DFT results

When Ti2Co3Cu3 (Fmmm) is calculated with DFT-PBEsol, the atomic volume is 11.6 A^3/atom.
We ran DFT-HSE06 on the (100) surface of Y2IrNi (P21/m) (15.6 Å film) (remark: doubtful: it includes the strain energy of another functional's geometry) and found that its γ_surf is 0.96 J/m2.
We ran BEEF-vdW on MgLaIrGe₂ (I4̄m2, No. 119) and found that its density of states within about 0.2 eV of the Fermi energy is 0.482 states/eV per atom.
When a substitutional Cu impurity at the Ag site in AgGaSeTe (I2₁2₁2₁, No. 24) (x_Cu = 12.5%) is calculated with DD-PBE0, the calculated largest eigenvalue gap in the neighborhood of the Fermi level is 0.987 eV and the calculated ε(lowest unoccupied) − ε(highest occupied) is 0.987 eV.
When Pt substituting for Ni in YbNi2Si2 (I4/mmm) (1 in 10) is calculated with BEEF-vdW, the density of states within about 0.4 eV of the Fermi energy is 0.594 states/eV per atom.
When a neutral O interstitial in Mg2WRh3 (P4/mmm) (24-atom cell) is calculated with DFT-PBEsol, the density of states within about 0.4 eV of the Fermi energy is 0.596 states/eV per atom.
We ran rev-vdW-DF2 on a neutral In antisite on the Nb site in Ti₂NbIn (P4/mmm, No. 123) (32-atom supercell, referenced to the pure elements) (remark: doubtful: it includes the strain energy of another functional's geometry) and found that its energy of formation is -0.04 eV.
We ran PET-OMat-S (machine-learned potential) on Cr₂CoNi₅ (I4/mmm, No. 139) and found that its ΔHf is 0.02 eV atom⁻¹.
When CeNiZn (P-62m) is calculated with PBEsol+SOC, the density of states within about 0.2 eV of the Fermi energy is 1.546 states/eV per atom.
We ran DFT-PBEsol on La2YPt4Ga3 (C222) and found that its cell parameter a is 5.953 Å, its unit-cell edge length b is 6.071 Å and its c-axis lattice parameter is 11.26 Å.
When the (010) surface of Y6ZnSe5 (C2/m) (18.2 Å film) is calculated with vdW-DF2, the density of states within about 0.2 eV of the Fermi energy is 0.440 states/eV per atom.
When Ga₅Al₂Sb₇ (P1, No. 1) is calculated with DFT-HSE06, the calculated largest eigenvalue gap in the neighborhood of the Fermi level is 1.248 eV and the calculated ε(lowest unoccupied) − ε(highest occupied) is 1.248 eV.